1. gas-phase DEA reaction IrH2F + e⁻ → IrHF⁻ + H: CCSD(T)//ωB97X-D3(BJ) (remark: not checked against measurements) thermochemical reaction threshold ΔE(0 K) 0.56 eV
2. reaction CH3NC(CH2)NCH2* + O* → CH3NC(CH2)NCH* + OH* on the Ru(10-11) surface: rev-vdW-DF2 TS C···H distance (bond cleavage) 1.60 angstrom, H···O distance in the TS geometry (bond making) 1.32 angstrom, ν_imag of the transition state (magnitude, slab frozen) 1553 cm-1, Bader charge on the adsorbate in the transition state (net) -1.64 e, ΔE_ZPE‡ for the forward reaction -0.17 eV
3. non-polar orthorhombic (Pbcn) HfO2 with Si on 6.25% of the cation sites, with the dopants filling adjacent cation planes in turn, normal to the polar phase's b axis, stress-free, Hf30Si2O64 cell: PBEsol (remark: not checked against measurements) energy relative to the polar orthorhombic Pca2_1 phase 30.1 meV per formula unit
4. gaseous SnCl2(OPh), name: dichloro(phenoxo)tin: ωB97M-V//ωB97X-D3(BJ) (remark: not checked against measurements) EA_adiab 3.86 eV
5. bare wurtzite ZnO(10-10), reaction ZnCl2(CH3CN)* + 2 H* (on O) → Zn vacancy holding 2 H + ZnCl2(CH3CN)(g) at a top Zn atom (originally bonded to 3 O), 1.34 nm² cell: rev-vdW-DF2//r2SCAN+rVV10 (remark: not checked against measurements; a state may be metastable) E_des of the etch product 2.78 eV
6. Σ9 (114)[1-10] symmetric tilt grain boundary in rock-salt TaC: r²SCAN (remark: not checked against measurements) work of separation 3.11 J m⁻²
7. heavily doped InP (F-43m) with 1.56% substitution of In by Be ([Be] = 3.1×10²⁰ cm⁻³), neutral dopants in a periodic supercell, lattice constants fixed at the undoped r2SCAN+rVV10 values, without SOC: r²SCAN (remark: the same calculation in HSE06 missed its lab check) optical band gap widening of the undoped host with the same number of holes in the rigid-band model 0.214 eV, rigid-band optical mass of the undoped host at the same hole density 0.496 m₀, unscreened intraband plasma energy ħω_p of the dopant-free host with the Fermi level rigidly shifted to the same hole density 0.923 eV
8. gas-phase reaction Si2H6 → SiH2(SiH3) + H: PBE0-D3(BJ) d_reactant(Si-H), leaving ligand 1.487 angstrom, total WMBO to the leaving ligand 0.97, relaxed force constant of the breaking bond 280 N/m, electronic dissociation energy to frozen fragments 373 kJ/mol